IrAlO4 (space group P21/c) by r2SCAN -> density 7.984 g/cm³, mean distance to the nearest neighbour 1.895 Å, lattice constant a 5.333 Å, lattice constant b 4.457 Å, lattice constant c 5.353 Å, β of the conventional cell 112.2 °
Y₂Se₃ (diyttrium triselenide) (space group #15) by WC (remark: doubtful: it includes the strain energy of another functional's geometry) -> energy of formation -1.98 eV per atom
Ni₂Si (dinickel silicide) (space group #189), (101̄0) surface, 5.5 Å slab by r2SCAN+rVV10 (remark: doubtful: it includes the strain energy of another functional's geometry) -> surface energy 2.57 J/m²
Al₂SnO₅ (space group #63), V_Sn× defect, 48 atoms per supercell by MN15-L -> net spin moment of the cell 4 μB, largest spin moment on one atom 0.739 μB
LaYCu₂Hf₄N₈ (space group #38) by PBEsol -> bulk modulus 211 GPa
Pt₅NiAl₉ (space group #156) by optB86b-vdW -> density of states within about 0.4 eV of the Fermi level 0.206 states/eV per atom
PdPt₃P₂Te₆ (space group #12) by HSE12 -> density of states within about 0.4 eV of the Fermi level 0.233 states/eV per atom
Ag2ZnAlTe4 (space group C2) by MACE-MPA-0 (machine-learned potential) -> volume 31.8 Å³ per atom
PbF3 (space group Fm-3m), (001) surface, 13.5 Å film by LDA -> ionization potential 8.70 eV
KCuHfS₃ (space group #63), Hf_Cu× defect, 36-atom host supercell, chemical potentials taken from the elemental phases by PBEsol -> defect formation energy 0.48 eV
Sn₂PtS₄Se₂, V_Se× defect (next to 1 Pt and 2 Sn) in a sheet, 27-atom host supercell, chemical potentials taken from the elemental phases by PBEsol -> defect formation energy 1.61 eV
Ag₃InSn₂ (space group #63) by r2SCAN -> density of states within about 0.4 eV of the Fermi level 0.324 states/eV per atom
ordered MoSe₀.₅Te₁.₅ (space group #6), freestanding sheet, thickness 1 layer by SG4 (remark: doubtful: it includes the strain energy of another functional's geometry) -> energy of formation -0.37 eV per atom
ordered Rb₂S₀.₅Se₀.₅ (space group #166), (112̄0) surface, 5.5 Å slab by PBEsol+D3 (remark: doubtful: it includes the strain energy of another functional's geometry) -> surface energy 0.39 J/m²
VMo3, (010) film, about 9 Å thick ({110} on the underlying cubic axes) by PBEsol -> lattice constant a 3.089 Å, lattice constant b 8.727 Å, mean distance to the nearest neighbour 2.601 Å, height between the outermost atoms 6.424 Å
BaIr (space group #166) by r2SCAN+rVV10 (remark: doubtful) -> spin polarisation near the Fermi level -19.38 %
tetragonal silver tantalate, (1 0 1) surface, 4.8 Å slab by PET-OMAD-S (machine-learned potential) -> surface energy 0.59 J/m²
2H-YCuO₂ (space group #194), Ta_Y defect, with 25% tantalum by r2SCAN -> lattice constant a 3.526 Å, lattice constant c 10.96 Å, mean distance from the doped site to its 6 nearest neighbours 2.114 Å, change in volume per atom -3.655 %
CoNi2Au6Ga6 (space group R3) by r2SCAN -> density 11.86 g/cm³, mean distance to the nearest neighbour 2.469 Å, lattice constant a 7.364 Å, lattice constant c 15.89 Å, mean distance from Co to its 8 nearest neighbours 2.544 Å, mean distance from Ni to its 8 nearest neighbours 2.585 Å
NiAlS2 (space group I-42d), (110) surface, 7.3 Å film by PBEsol -> mean distance to the nearest neighbour 2.204 Å, distance between the film's outermost nuclei 6.346 Å, shortest distance between two atoms 2.147 Å
HfTe (space group #187), (112̄0) surface, 5.5 Å slab by WC+SOC -> density of states within about 0.2 eV of the Fermi level 0.735 states/eV per atom
ZrVO₄ (space group #13), Zr_V× defect, 24 atoms per supercell by HSE06 (remark: doubtful) -> calculated widest gap near the Fermi level 2.554 eV
Pt7Ag4 (space group C2/m) by HSE06 -> density of states within about 0.4 eV of the Fermi level 0.556 states/eV per atom
AlP (aluminum monophosphide) (space group #136), (0 0 1) surface, 11.7 Å slab by HSE06 -> surface energy 0.92 J/m²